compound, symmetry, system, functional, remark, formation energy E_f [eV]
As2SSe2, P-1, "neutral Li interstitial, 50-atom cell, from the pure elements", BEEF-vdW, doubtful: it includes the strain energy of another functional's geometry, -1.15
ZrHfCGe, P6̄m2, "neutral vacancy on the Zr sublattice (V(Zr)), 32-atom cell, from the pure elements", SCAN, doubtful: it includes the strain energy of another functional's geometry, 4.62
Ba₂RhIr₃Sn₄ intermetallic, P4̄m2, "neutral vacancy on the Ba sublattice (V(Ba)), 30-atom cell, from the pure elements", DFT-HSE06, doubtful: it includes the strain energy of another functional's geometry, 3.54
MoSi₇C₈, I4̄m2, "neutral vacancy on the C sublattice (V(C)) (next to 1 Mo and 3 Si), 32-atom cell, from the pure elements", PET-OMat-S (machine-learned potential), -, 1.31
ZrTiSe3Te, Pm, "neutral Se vacancy (site 3 of 6), 24-atom cell, from the pure elements", rVV10, -, 3.15
ordered Sc₀.₈₇₅Ga₀.₁₂₅N, C2/m, "neutral vacancy on the N sublattice (V(N)) (site 3 of 4), 32-atom cell, from the pure elements", PET-OMat-S (machine-learned potential), -, 3.74
Al₇P₂As₃Sb₂, R3m, "neutral P-on-Sb antisite defect (P(Sb)) (site 2 of 2), 56-atom cell, from the pure elements", rMS-RPBEl, doubtful: it includes the strain energy of another functional's geometry, -1.38
SrAu₁₀Zn₂ intermetallic, P1̄, "neutral vacancy on the Au sublattice (V(Au)) (site 3 of 6), 26-atom cell, from the pure elements", DFT-PBEsol, -, 0.82